Pb (111) in contact with Al-terminated Ti2AlN (0001) / r2SCAN+rVV10 / work of separation: 1.33 J m⁻² / W_ad (capped at 2γ_metal): 0.93 J m⁻² / contact angle: 0 ° / interfacial separation: 2.56 Å
monoclinic B4C (010)/rhombohedral Ca2AsI (10-14) / r2SCAN+rVV10 / work of separation: 1.67 J m⁻² / shortest nearest-neighbour distance across the interface: 1.97 Å / interface dipole: 1.09 eV
cubic CdTe (110)/cubic Si (110) / r2SCAN+rVV10 / work of separation: 1.30 J m⁻² / shortest nearest-neighbour distance across the interface: 2.48 Å / interface dipole: -0.69 eV
orthorhombic NaAlF4 (010)/monoclinic TaON (100) / r2SCAN+rVV10 / work of separation: 0.49 J m⁻² / shortest nearest-neighbour distance across the interface: 2.31 Å / interface dipole: -0.11 eV
cubic TaC (100)/orthorhombic ZrO2 (100) / r2SCAN+rVV10 (remark: this method failed a lab check: work of separation) / work of separation: 2.06 J m⁻²
cubic Ag2O (110)/cubic GaAs (110) / r2SCAN+rVV10 / work of separation: 1.54 J m⁻² / shortest nearest-neighbour distance across the interface: 1.85 Å / interface dipole: -0.50 eV
Rh (001) in contact with B2O3 (01−11) / r2SCAN+rVV10 (remark: this method failed a lab check: a work of adhesion's change between two substrates) / work of separation: 0.61 J m⁻² / W_ad (capped at 2γ_metal): 0.61 J m⁻² / contact angle: 143 °
cubic Ge (110)/tetragonal InGaP2 (100) [zincblende (110)], lattice match 3 / r2SCAN+rVV10 / work of separation: 1.55 J m⁻² / smallest atom-to-atom distance between the two slabs: 2.36 Å / interface dipole: -0.08 eV
cubic InP (110)/orthorhombic CdP2 (100) / r2SCAN+rVV10 / work of separation: 0.56 J m⁻² / shortest nearest-neighbour distance across the interface: 2.28 Å / interface dipole: 0.43 eV
hexagonal MoP (10-10)/tetragonal SnO2 (100) / r2SCAN+rVV10 (remark: this method failed a lab check: work of separation) / work of separation: 1.26 J m⁻²
cubic YPt3 (100)/cubic TiC (100) / r2SCAN+rVV10 / work of separation: 3.20 J m⁻² / shortest nearest-neighbour distance across the interface: 2.03 Å / ΔΦ (YPt3 relative to TiC): 0.60 eV
monoclinic ZrO2 (110)/orthorhombic BaGeO3 (001) / r2SCAN+rVV10 / work of separation: 1.22 J m⁻² / shortest nearest-neighbour distance across the interface: 2.19 Å / interface dipole: 1.51 eV
P42/mnm Ti2N(210) on P63mc ZnO(10-10) / r2SCAN+rVV10 (remark: this method failed a lab check: work of separation) / work of separation: 2.82 J m⁻²
orthorhombic BiGaO3 (010)/hexagonal K3P (10-10) / r2SCAN+rVV10 / work of separation: 1.16 J m⁻² / shortest nearest-neighbour distance across the interface: 2.54 Å / interface dipole: 0.60 eV
orthorhombic Ca3Ti2O7 (100)/monoclinic InGa3N4 (010) [wurtzite (11-20)] / r2SCAN+rVV10 / work of separation: 2.27 J m⁻² / shortest nearest-neighbour distance across the interface: 2.02 Å / interface dipole: -3.19 eV
orthorhombic Na2PtO2 (011)/tetragonal Ca3BN3 (110) / r2SCAN+rVV10 / work of separation: 0.78 J m⁻² / shortest nearest-neighbour distance across the interface: 2.43 Å / interface dipole: -1.65 eV
monoclinic ZrTe3 (001)/tetragonal Ni3P (100) / r2SCAN+rVV10 / work of separation: 1.43 J m⁻² / shortest nearest-neighbour distance across the interface: 2.42 Å / ΔΦ (ZrTe3 relative to Ni3P): 0.27 eV
monoclinic Cu6Sn5 (100)/cubic ScF3 (110) / r2SCAN+rVV10 (remark: this method failed a lab check: work of separation) / work of separation: 0.36 J m⁻²
P4/mmm FePt(100) on Pm-3m YZn(100) / r2SCAN+rVV10 / work of separation: 4.89 J m⁻² / shortest nearest-neighbour distance across the interface: 2.75 Å / ΔΦ (FePt relative to YZn): 1.87 eV
orthorhombic Sr2GeSe4 (100)/cubic CaF2 (110) / r2SCAN+rVV10 / work of separation: 0.59 J m⁻² / shortest nearest-neighbour distance across the interface: 2.44 Å / interface dipole: 1.00 eV
La (001) in contact with GaN (11−20) / r2SCAN+rVV10 (remark: this method failed its lab check) / work of separation: 2.85 J m⁻² / W_ad (capped at 2γ_metal): 1.68 J m⁻² / contact angle: 0 °
Pnma Sr2Sn(100) on P2/c InTaO4(010) / r2SCAN+rVV10 / work of separation: 1.51 J m⁻² / shortest nearest-neighbour distance across the interface: 2.39 Å / interface dipole: -1.69 eV
monoclinic TiS3 (001)/cubic AlSb (110) / r2SCAN+rVV10 / work of separation: 0.35 J m⁻² / shortest nearest-neighbour distance across the interface: 2.25 Å / interface dipole: 0.88 eV
hexagonal LaCu2 (0001)/trigonal Ge2Sb2Te5 (0001) / r2SCAN+rVV10 (remark: this method failed a lab check: work of separation) / work of separation: 1.62 J m⁻²